Computed values

| formula | case | theory | remark | result |
|---|---|---|---|---|
| SiMe3(NHSiMe3) adsorbed on amorphous SiO2 with 4.1 Si-CH3 per nm² | 0.69 intact molecules per nm² | r2SCAN+rVV10 | one small patch, and a learned potential made the glass | distortion energy of the surface on adsorption 0.05 eV; deformation energy of the adsorbate 0.02 eV; adsorbate-slab interaction energy, excluding deformation energies -0.68 eV; ΔEc,nl on adsorption (nonlocal dispersion term) -0.46 eV |
| gaseous Ga(acac) | name: (acetylacetonato)gallium | ωB97X-D3(BJ) | - | central atom–ligand distance d(Ga–O) 2.028 Å; angle between two Ga–O bonds 86 ° |
| the gas-phase dissociative ionization e⁻ + Co(NH2) → Co + NH2⁺ + 2 e⁻ | - | ωB97M-V//ωB97X-D3(BJ) | not checked against measurements; spin-contaminated | reaction threshold energy from thermochemistry at 0 K 14.10 eV |
| bare W(110) | reaction Hf(NMe2)4 → Hf(NMe2)3* + NMe2* (Hf(NMe2)4 = tetrakis(dimethylamido)hafnium) at a full inhibitor layer of thiophene (bound by thiophene → C4H4S*; 2.7 per nm²), 1.48 nm² cell, gas at 10 Pa | transition-state theory on optB88-vdW//r2SCAN+rVV10 | not checked against measurements; with estimated vibrations | log10 of the forward rate constant from the adsorbed state (s⁻¹) at 250 °C -6.8 |
| interstitial H in amorphous In-Ga-Zn oxide (In:Ga:Zn = 5:1:3) | 168-atom sample no. 2, Fermi level at the conduction band minimum, against ½H2 | DFT-r2SCAN | a learned potential made the glass; the activation energy is too high, to judge by measurements | ΔEf(min) + ΔEm(long-range) for charge state +1 -0.13 eV |
| the gas-phase reaction Zn(SiH3)Cl → Zn(SiH3) + Cl | - | ωB97M(2)//PBE0-D3(BJ) | - | bond-breaking enthalpy at 298 K 451.2 kJ/mol |
| the gas-phase dissociation TaCl4(NEtMe) → TaCl3(NEtMe) + Cl | - | B2GP-PLYP-D3(BJ)//ωB97X-D3(BJ) | not checked against measurements | D_0 3.90 eV |
| dissociative electron attachment to gas-phase AlClBr yielding AlCl⁻ + Br | - | r2SCAN-D4//ωB97X-D3(BJ) | not checked against measurements | reaction threshold energy from thermochemistry at 0 K 2.37 eV |